compound, symmetry, functional, lowest optical phonon at Γ (negative if imaginary) by r2SCAN [cm⁻¹], highest phonon at Γ without the LO shift by r2SCAN [cm⁻¹], lowest phonon among the waves that double the cell (negative if imaginary) by r2SCAN [cm⁻¹], "most imaginary phonon (negative, or 0 if there is none) by r2SCAN [cm⁻¹]", top of the phonon spectrum by r2SCAN [cm⁻¹], mean phonon frequency by r2SCAN [cm⁻¹]
Cd3Sb2O8, I41/a, "r²SCAN, harmonic", 57, 760, 44, 0, 760, 331